## tetragonal Zn2SeTe [I-42d]
DFT (PBEsol) results
formation energy: -0.52 eV/atom